orthorhombic SnSe (space group Fmm2)
functional: r2SCAN+rVV10
monolayer electron affinity: 3.22 eV
layer thickness d (between outermost atomic centres): 2.89 Å
interlayer d-spacing of the bulk: 6.37 Å
shortest interlayer contact: 3.53 Å

LiWCl6 (space group P1)
functional: r2SCAN+U+rVV10
monolayer electron affinity: 5.75 eV
net magnetic moment of the monolayer: 0.50 μB per formula unit
layer thickness d (between outermost atomic centres): 2.88 Å
interlayer d-spacing of the bulk: 5.70 Å
shortest interlayer contact: 3.54 Å

monoclinic HgUO8Te2 (space group C2/m)
functional: r2SCAN+rVV10
monolayer electron affinity: 3.05 eV
layer thickness d (between outermost atomic centres): 4.77 Å
interlayer d-spacing of the bulk: 5.82 Å
shortest interlayer contact: 2.88 Å

monoclinic CaSr2I6 (space group C2/m)
functional: r2SCAN+rVV10
monolayer electron affinity: 2.60 eV
layer thickness d (between outermost atomic centres): 3.68 Å
monolayer strain on release from the crystal: -0.2 %
interlayer d-spacing of the bulk: 6.98 Å
shortest interlayer contact: 4.26 Å